According to hybrid DFT (HSE06), BeZnGe2N4 (Ama2) has a volume of 10.3 Å³/atom.
According to DFT (r2SCAN), tellurium replacing selenium in TiSnS3Se (Imm2) (1 of 6 replaced) has a substitution energy of 0.60 eV.
According to PBEsol+DMFT, CrMo2Co5 (Cmmm) has a largest lasting moment of a d shell in the paramagnet of 0.637 μB, a largest instantaneous moment of a d shell of 2.092 μB and a mass enhancement of the quasiparticles of 1.602.
At the HISS level, a neutral platinum-on-germanium antisite defect (7-fold site) in PdNi5PtGe4 (P3m1) (supercell size: 33 atoms) shows a density of states within about 0.4 eV of the Fermi level of 0.378 states/eV per atom.
At the DFT-PBEsol level, a neutral vacancy on the vanadium sublattice in GeCr2VSe6 (R3) (supercell size: 40 atoms) shows a density of states within about 0.4 eV of the Fermi level of 0.513 states/eV per atom, a spin polarisation near the Fermi level of 55.39 %, a net spin moment of the cell of 25.51 μB and a largest spin moment on one atom of 2.768 μB.
At the DFT (r2SCAN) level, Fe4B3 (C2/c) shows a density of states within about 0.4 eV of the Fermi level of 0.474 states/eV per atom, a spin polarisation near the Fermi level of -27.86 % and a largest spin moment on one atom of 2.225 μB.
According to PET-OMat-S (machine-learned potential), a neutral iron-on-gold antisite defect in Sc2FeAu (P4/mmm) (32-atom cell, μ_i = μ_i(pure element)) has a formation energy of 2.13 eV.
According to DFT (LDA), a neutral vacancy on the chlorine sublattice in tetragonal antiperovskite Li2HOCl (40-atom cell, μ_i = μ_i(pure element)) (remark: doubtful: it includes the strain energy of another functional's geometry) has a formation energy of 4.98 eV.
According to DFT (r2SCAN), CsZnCd3PAs2 (Fmmm) has a density of 5.646 g/cm³, a mean distance to the nearest neighbour of 2.772 Å, a lattice constant a of 8.753 Å, a lattice constant b of 8.938 Å, a lattice constant c of 21.54 Å and a mean distance from Zn to its 4 nearest neighbours of 2.655 Å.
At the hybrid DFT (HSE06) level, MnPd4 (I4/m) (remark: not the ground state) shows a magnetic moment of 1.10 μB/atom.
According to r²SCAN+rVV10, the (100) surface of Sr2NiO3Cl (P4/nmm) (9.5 Å film) has a theoretical band gap of 0.00 eV.
According to DFT (r2SCAN), the (010) surface of Ge4S2SeTe (P2_1/m) (9.8 Å thick film) has a theoretical smallest direct gap of 0.601 eV.
At the DFT (r2SCAN) level, Au2Zn2Al (P2/c) shows a lattice constant a of 4.369 Å, a lattice constant b of 9.008 Å and a lattice constant c of 6.097 Å.
At the MACE-MPA-0 (machine-learned potential) level, aluminum replacing zinc (site 1 of 2) in MgCdZn4O6 (P3) (1 of 12 replaced) shows a substitution energy of -3.20 eV.
At the DFT (r2SCAN) level, Ni6SnTeSe (I4mm) shows a lattice constant a of 3.734 Å, a lattice constant c of 18.56 Å, a density of 8.696 g/cm³, a mean distance to the nearest neighbour of 2.458 Å and a shortest distance between two atoms of 2.319 Å.
According to HISS+SOC, the (010) surface of Pb3SnSe4 (C2/m) (8.6 Å thick film) has a theoretical band gap of 1.19 eV.